{"formula": "trigonal Mo3TiC2N2", "sg": "P3m1", "case": "V_{Mo}^{0} defect (site 1 of 3), simulation box of 32 atoms", "xc": "GGA-PBEsol", "electronic DOS in a window of about ±0.4 eV centered on the Fermi energy [states/eV per atom]": 0.603, "spin polarization near the Fermi level [%]": -0.25, "highest spin moment of any atom [μ_B]": 0.024}
{"formula": "CrB-type NbB", "case": "Ir_{Nb} defect, 1 of 14 replaced", "xc": "HSE", "electronic DOS in a window of about ±0.4 eV centered on the Fermi energy [states/eV per atom]": 0.266}
{"formula": "tetragonal Ru2LaSiAs", "sg": "I4mm", "case": "(100)-oriented surface, 6.3-Å-thick slab", "xc": "GGA-PBEsol", "surface energy σ [J m⁻²]": 2.0}
{"formula": "HfPt4S2Se8", "sg": "P-3m1", "xc": "PBE0", "theoretical largest gap near EF [eV]": 1.115, "theoretical highest occupied to lowest unoccupied eigenvalue gap [eV]": 1.115}